Simulation summary

crystal; symmetry; theory; result
LiMgPS₄; I4̄; PBEsol, for one domain at 0 K; absolute value of the piezoelectric charge constant d33 along the c axis 0.0 pC/N
HgIn₂NbF₆; P3̄; r2SCAN+rVV10; "D_calc 6.09 g/cm³; crystal binding energy relative to isolated atoms 4.18 eV per atom; density of states at the Fermi energy 0.191 per eV per atom"
Ca₄Al₆O₁₃; I4̄3m; r²SCAN; calculated minimum direct band gap 4.54 eV
H₂O; I4₁md; r2SCAN+rVV10; "stabilisation energy of the polar phase relative to the non-polar reference 105.9 meV atom⁻¹; polarisation reversal barrier 105.9 meV atom⁻¹"